Calculations on bromine(III) fluoride [Cmc21] with GW (G₀W₀@PBE) yield a theoretical band gap of 5.30 eV.
Calculations on PbSiCSn [Pmm2] (-1% uniaxial strain along [010]) with DFT-LDA yield a density of states within about 0.2 eV of the Fermi level of 0.265 states/eV per atom and a mean Fermi velocity of 8.919 10⁵ m/s.
Calculations on MgInAlO4 [R3m] with GGA-PBEsol yield an energy of formation of -2.37 eV per atom.
With GGA-PBE, we obtain for TiMoN2 [P3m1] (-2% biaxial strain in the (0001) plane) a lattice constant a of 2.818 Å, a lattice constant c of 11.23 Å, a density of 7.388 g/cm³, a mean distance to the nearest neighbour of 2.128 Å, a shortest distance from Ti to its first shell of neighbours of 2.108 Å and a longest distance from Ti to its first shell of neighbours of 2.166 Å.
With GGA-PBEsol, we obtain for BaCaRuO4 [I4mm] (-3% biaxial strain in the (001) plane) a lattice constant a of 3.743 Å, a lattice constant c of 13.02 Å, a density of 6.238 g/cm³, a mean distance to the nearest neighbour of 2.113 Å, a shortest distance from Ru to its first shell of neighbours of 1.874 Å and a longest distance from Ru to its first shell of neighbours of 2.179 Å.
Calculations on YPtBi [F-43m] with GGA-PBE yield a bulk modulus of 88 GPa.
With GGA-PBEsol, we obtain for Mg2TiSiO6 [Cm] a bulk modulus of 117 GPa.
With HSE, we obtain for a 2D sheet of Ge4P2BrCl a theoretical band gap of 1.67 eV.
Calculations on HfSnO4 [Pnc2] with GW (G₀W₀@PBE) yield a theoretical band gap of 4.26 eV.
With B3LYP, we obtain for HfZr2O6 [C2] (on the lattice of HfTi2O6) a theoretical band gap of 6.48 eV.
With HSE03, we obtain for KNa4AuSb2 [R-3m] a theoretical band gap of 0.75 eV.
Calculations on K3NaW2O6 [P-3] with GGA-PBE (remark: doubtful) yield a mean electron mass of 4.75 electron masses.
With PET-OMat-S (machine-learned potential), we obtain for Co2Ni3Si10 [I4/mmm] a bulk modulus of 148 GPa.
Calculations on Mg2PBr [R3m] (on the lattice of Mg2PI) with vdW-DF-cx yield a bulk modulus of 11 GPa.
Calculations on Pb3HfSn2S9 [Cmmm] with GGA-PBE (remark: doubtful: it includes the strain energy of another functional's geometry) yield an energy of formation of -0.40 eV per atom.
Calculations on AuLi2AsTe4 [P-42m] (-0.8% biaxial strain in the (110) plane) with GGA-PBEsol yield a theoretical band gap of 0.00 eV.